At the DFT-r2SCAN level, tetragonal Mg₂NiAg (P4/mmm) shows a hyperbolic bandwidth of 0.00 eV and a mean imaginary part of the interband dielectric function from 800 to 2500 nm of 19.

At the DFT-r2SCAN level, rhombohedral AgAl (R-3m) shows a hyperbolic bandwidth of 0.00 eV and a mean imaginary part of the interband dielectric function from 800 to 2500 nm of 57.

According to DFT-r2SCAN, hexagonal Th₆RuSn₂ (P-62m) has a hyperbolic bandwidth of 0.00 eV and a mean imaginary part of the interband dielectric function from 800 to 2500 nm of 69.

According to DFT-r2SCAN, tetragonal La₂PtAu₃Sn₄ (P-4m2) has a hyperbolic bandwidth of 0.00 eV and a mean imaginary part of the interband dielectric function from 800 to 2500 nm of 29.

At the DFT-r2SCAN level, Mg2GaSn (P4/mmm) shows a hyperbolic bandwidth of 0.26 eV and a mean imaginary part of the interband dielectric function from 800 to 2500 nm of 39.

According to DFT-r2SCAN, orthorhombic CaMg₇Ni₅ (Imm2) has a hyperbolic bandwidth of 0.00 eV and a mean imaginary part of the interband dielectric function from 800 to 2500 nm of 37.

According to DFT-r2SCAN, orthorhombic Y₃Sc (Pmm2) has a hyperbolic bandwidth of 0.00 eV and a mean imaginary part of the interband dielectric function from 800 to 2500 nm of 26.

At the DFT-r2SCAN level, tetragonal LaAu₄Al₄ (P4₂/nmc) shows a hyperbolic bandwidth of 0.00 eV and a mean imaginary part of the interband dielectric function from 800 to 2500 nm of 42.

According to DFT-r2SCAN, tetragonal HfNiAl₂ (P4/mmm) has a hyperbolic bandwidth of 0.00 eV and a mean imaginary part of the interband dielectric function from 800 to 2500 nm of 32.

According to r2SCAN+rVV10, monoclinic Sn₄SbAsTe₂ (P2/m) has a hyperbolic bandwidth of 0.00 eV and a mean imaginary part of the interband dielectric function from 800 to 2500 nm of 28.

According to DFT-r2SCAN, tetragonal RhPd₆Ag (P4/mmm) has a hyperbolic bandwidth of 0.00 eV and a mean imaginary part of the interband dielectric function from 800 to 2500 nm of 62.

At the DFT-r2SCAN level, tetragonal LaYIn (I4mm) shows a hyperbolic bandwidth of 0.00 eV and a mean imaginary part of the interband dielectric function from 800 to 2500 nm of 34.